Computed values

HSE06 hybrid DFT predicts that the (110) HfTa4Ir5 surface in P4/mmm (4.1 Å film) (remark: doubtful: it includes the strain energy of another functional's geometry) has a surface energy of 2.8 J/m2.
WC predicts that the (10-10) ZrNiAuAl surface in P-3m1 (3.7 Å film) has a work function of 3.6 eV.
r²SCAN+D3(BJ)-ATM predicts that the (100) surface of Ca4Zn3In in I4/mmm (10.4 Å film) has a surface energy of 0.8 J/m2.
r2SCAN meta-GGA gives Ni2AuIn in Fm-3m a density of states within about 0.4 eV of the Fermi level of 0.602 states/eV per atom.